Calculated properties

| crystal | space group | system | method | remark | result |
|---|---|---|---|---|---|
| ReThB₄ | Cmmm, No. 65 | +2% equibiaxial strain in (001) | DFT (r2SCAN) | - | cell length a 7.629 Å; b 9.765 Å; length of lattice vector c 3.695 Å; crystal density 11.14 g/cc; mean NN distance 2.047 Å; min. Re–1NN distance 2.325 Å |
| R8 Ge | R-3 | - | vdW-DF-cx | doubtful: it includes the strain energy of another functional's geometry | energy relative to the lonsdaleite phase 95.90 meV atom⁻¹ |
| ZnMg₃S₃Se | Pmm2, No. 25 | -3% equibiaxial strain in (001) | WC | doubtful | m_h* (harmonic average over directions) 0.798 m0 |
| SnZnO₂ | Pm, No. 6 | +1.5% equibiaxial strain in (001) | DFT-PBE | - | cell length a 3.651 Å; b 3.490 Å; length of lattice vector c 5.157 Å; crystal density 5.647 g/cc; mean NN distance 2.041 Å; min. O–1NN distance 1.995 Å |